DFT results

* o-Hf₀.₅Zr₀.₅O₂(100) on a-SiO₂, Zr atom (bonded to 6 O at 2.07 to 2.28 Å; 2.2 Å from the defect's centre; 4.0 Å into the orthorhombic Hf0.5Zr0.5O2 from the interface) at an O vacancy (charge +1; spin moment 1 μB; 4.5 Å into the orthorhombic Hf0.5Zr0.5O2 from the interface) in a stack: PBEsol ΔSCF on HSE06 geometries (remark: atoms' shifts narrowly missed their lab check; one small model of the interface; the alloy is an ordered stand-in; includes a move of the unpaired electrons, which photoemission may not show) final-state component of the Zr 3d CLS vs. the same atom in the defect-free cell -0.54 eV